First-principles data

Within DFT-LDA, CdPbSe2 in P3m1 (remark: doubtful: it includes the strain energy of another functional's geometry) is found to have a formation energy per atom of -0.4 eV/atom.
Within PET-OMat-S (machine-learned potential), Zn3Cu3P4 in P-43m is found to have a formation energy per atom of 0.0 eV/atom.
iron(II,III) oxide in Fd-3m was studied in DFT-LDA (remark: doubtful: it includes the strain energy of another functional's geometry), where its formation energy per atom equals -1.5 eV/atom. When it is measured, the formation enthalpy is -1117.1 kJ/mol (magnetite, 298 K).
AuBiTe2 in P3m1 was studied in GGA-PBEsol, where its formation energy per atom equals 0.1 eV/atom.
Within MACE-MPA-0 (machine-learned potential), AlSc2InN4 in P-4m2 is found to have a formation energy per atom of -1.1 eV/atom.
Within DFT-LDA, CuSn2O3 in P4/nmm is found to have a formation energy per atom of -1.1 eV/atom.
Hf2SnSiO8 in Immm was studied in GGA-PBE (remark: doubtful: it includes the strain energy of another functional's geometry), where its formation energy per atom equals -2.7 eV/atom.
Within GGA-PBE, SnNi2Pt in Fm-3m is found to have a formation energy per atom of -0.2 eV/atom.
Within revPBE, InSn in C2/m (remark: doubtful: it includes the strain energy of another functional's geometry) is found to have a formation energy per atom of 0.1 eV/atom.
zincblende SiSn was studied in GGA-PBE, where its formation energy per atom equals 0.2 eV/atom.
Within PET-MAD-S 1.6 (machine-learned potential), Al5GaN6 in P31m is found to have a formation energy per atom of -1.5 eV/atom.
Within GGA-PBEsol, CrNb3C2N2 in Cm is found to have a formation energy per atom of -0.6 eV/atom.
Within GGA-PBE, SiGe in Cc is found to have a formation energy per atom of 0.0 eV/atom.
InAl2BN4 in Amm2 was studied in PBEsol+D3(BJ) (remark: doubtful: it includes the strain energy of another functional's geometry), where its formation energy per atom equals -0.1 eV/atom.
kyanite (Al2SiO5) was studied in SCAN (remark: doubtful: it includes the strain energy of another functional's geometry), where its formation energy per atom equals -3.3 eV/atom. Measurements on Al2SiO5 (P-1) find a formation enthalpy of -2581.1 kJ/mol (kyanite, 298.15 K).
Within GGA-PBE, Mn2SeTe in P4/mmm (remark: not the ground state; doubtful) is found to have a formation energy per atom of -0.2 eV/atom.
VTi4C2N3 in R3m was studied in PET-MAD-S 1.6 (machine-learned potential), where its formation energy per atom equals -1.5 eV/atom.
IrScSi3 in I4mm was studied in r²SCAN (remark: doubtful: it includes the strain energy of another functional's geometry), where its formation energy per atom equals -0.7 eV/atom.
Within GGA-PBEsol, Ge2AlTaO6 in P4/mmm is found to have a formation energy per atom of -2.1 eV/atom.
Within GGA-PBE, Ni3PdGe4 in Pm is found to have a formation energy per atom of -0.3 eV/atom.
K3SbTe4 in R3c was studied in PET-OMAD-S+D3(BJ) (machine-learned potential) (remark: doubtful), where its formation energy per atom equals -0.6 eV/atom.
FeZn2O3 in C2/c was studied in PBE+U, where its formation energy per atom equals -1.6 eV/atom.
Within GGA-PBEsol, ZnMn2CdSe4 in Pm (remark: not the ground state; doubtful: it includes the strain energy of another functional's geometry) is found to have a formation energy per atom of -0.4 eV/atom.
TcAuAgCl6 in R3 was studied in rVV10, where its formation energy per atom equals -0.6 eV/atom.
TiPbSr2O6 in P4mm was studied in GGA-PBEsol, where its formation energy per atom equals -2.5 eV/atom.
Within MACE-MPA-0 (machine-learned potential), Si2P2O in I4/mmm is found to have a formation energy per atom of -0.7 eV/atom.
AlB5N4P2 in P3m1 was studied in MACE-MPA-0 (machine-learned potential) (remark: doubtful: it includes the strain energy of another functional's geometry), where its formation energy per atom equals -0.1 eV/atom.
SnMgO2 in P4mm was studied in SevenNet-l3i5+D3(BJ) (machine-learned potential), where its formation energy per atom equals -1.8 eV/atom.
Within PET-OMat-S (machine-learned potential), Zn2SSe in P3m1 (P3m1 ordering, 25% unlike pairs) is found to have a formation energy per atom of -0.8 eV/atom.
Within r²SCAN, Ga2S2Te in I4_1md (remark: doubtful: it includes the strain energy of another functional's geometry) is found to have a formation energy per atom of -0.7 eV/atom.
Zr4C3N in R-3m was studied in r2SCAN+rVV10 (remark: doubtful: it includes the strain energy of another functional's geometry), where its formation energy per atom equals -1.4 eV/atom.
Within GGA-PBEsol, Ni2ZrHfSi4 in Pm is found to have a formation energy per atom of -0.7 eV/atom.